At the GGA-PBEsol level, a neutral Ni vacancy in NiFe (R-3m) (32-atom cell) shows a density of states within about 0.4 eV of the Fermi level of 1.051 states/eV per atom, a spin polarisation near the Fermi level of -47.14 %, a net spin moment of the cell of 50.96 μB and a largest spin moment on one atom of 2.578 μB. At the DFT-LDA level, a (11-20) surface slab of AgCo (approximately 8 Å thick, {110} in cubic notation, with rhodium replacing the outermost silver) shows a work function of 4.8 eV. According to GGA-PBEsol, ordered Hf0.5Ti0.5O2(010) surface (Pc) (d_slab = 5.3 Å) has a distance between the film's outermost nuclei of 4.372 Å. According to PBE+D3(BJ), a neutral Se-site vacancy (site 2 of 3) in ordered In0.25Ga0.75Te0.25Se0.75 (P3m1) (-2.4% biaxial epitaxial strain on (0001) (ordered-phase indexing), 32-atom simulation cell) has a mean outward shift of the defect site's first shell of neighbours of -0.282 Å and a largest shift of a host atom of 0.293 Å. At the DFT-LDA level, AsLi3(110) surface (Fm-3m) (d_slab = 15.2 Å) shows a calculated band gap of 1.1 eV. At the DFT-LDA level, ordered CdSe0.75S0.25 (P-43m) shows an energy of mixing from CdS and CdSe in the F-43m structure of 3.724 meV/atom. At the GGA-PBEsol level, eta-MgZn2(10-10) surface (P63/mmc) (d_slab = 8.9 Å) shows a surface energy of 0.9 J/m². At the DFT-LDA level, ZnAg3 (P63/mmc) shows a density of states within about 0.2 eV of the Fermi level of 0.261 states/eV per atom. According to GGA-PBEsol, FeLa4Mn3Si4 (I-42m) has a net moment of 0.4 μB per atom. At the r²SCAN level, PbSnTe2 (P4/mmm) shows an energy of formation of -0.4 eV per atom. At the r²SCAN level, rock-salt CNb(001) surface (Fm-3m) (d_slab = 4.5 Å) shows a work function of 3.3 eV. When CNb (Fm-3m) is measured, the work function is 3.8 eV. According to GGA-PBEsol, ordered In0.5Al0.5N(010) surface (Pna21) (d_slab = 16.6 Å) has a surface energy of 1.9 J/m².